Simulation summary

Compound, Space group, Case, Method, Remark, Isotropic ²⁹Si hyperfine coupling a [MHz], Axial ²⁹Si hyperfine coupling b (A∥ = a + 2b) [MHz]
4H-SiC, P63mc, "fluorine-for-carbon substitution next to a vanadium-for-silicon substitution, 4H polytype, charge 0, spin 1, on the hexagonal site of Si and the quasi-cubic site of C, about Cs symmetry, nucleus: Si with 4 C at 1.85 to 1.91 Å, 3.09 Å from the atom with the most spin, mean of 2 alike", r2SCAN on HSE06 geometries, the isotropic part lacks core polarization, -20.0, -0.99
diamond cubic Si, Fd-3m, "Ga on Si's site next to interstitial Mn, charge 0, spin 2, about Cs symmetry, nucleus: Si with 4 Si at 2.33 to 2.36 Å, 4.82 Å from the atom with the most spin, mean of 2 alike", HSE06 hybrid DFT, the isotropic part lacks core polarization, -4.74, -0.83
zinc-blende SiGe, -, "yttrium-for-silicon substitution (YSi), an ordered alloy, charge 0, spin 1/2, about Cs symmetry, nucleus: Si with 4 Ge at 2.39 to 2.40 Å, 5.5 Å from the atom with the most spin, mean of 3 alike", DD-PBE0 on HSE06 geometries, "sensitive to the k-mesh; rough, as it's sensitive to the k-mesh; the isotropic part lacks core polarization", -20.8, -3.32
low quartz (SiO2), -, "carbon–lithium complex (C_O–Li_i), charge 0, spin 1/2, about C1 symmetry, nucleus: Si with 3 O at 1.60 to 1.66 Å and 1 C at 1.86 Å, part of the defect, 1.86 Å from the atom with the most spin", r2SCAN on HSE06 geometries, the isotropic part lacks core polarization, 43.9, -1.24
beta-Si3N4, P63/m, "interstitial Ag, charge 0, spin 1/2, about C3h symmetry, nucleus: Si with 4 N at 1.72 to 1.77 Å, 2.71 Å from the atom with the most spin, mean of 3 alike", HSE06 hybrid DFT, the isotropic part lacks core polarization, 3.87, -1.01
polar orthorhombic HfO2, Pca21, "silicon–yttrium complex (SiHf–YHf), charge 0, spin 1/2, about C1 symmetry, nucleus: Si with 4 O at 1.67 to 1.71 Å, part of the defect, 2.77 Å from the atom with the most spin", r2SCAN on HSE06 geometries, "a lower, rearranged state exists; the electron may be partly the host's own; the isotropic part lacks core polarization", 2.68, -0.36
sinoite (Si2N2O), -, "chromium-for-silicon substitution (CrSi), charge -1, spin 3/2, about C1 symmetry, nucleus: Si with 1 O at 1.62 Å and 3 N at 1.66 to 1.74 Å, 3.02 Å from the atom with the most spin", DD-PBE0 on HSE06 geometries, the isotropic part lacks core polarization, -6.25, -0.61
sapphire (Al2O3), -, "germanium–silicon complex (GeAl–SiAl), charge +1, spin 1/2, about C1 symmetry, nucleus: Si with 6 O at 1.73 to 1.88 Å, part of the defect, 3.69 Å from the atom with the most spin", PBEsol on HSE06 geometries, this charge is never the stable one; the isotropic part lacks core polarization, -18.8, -0.73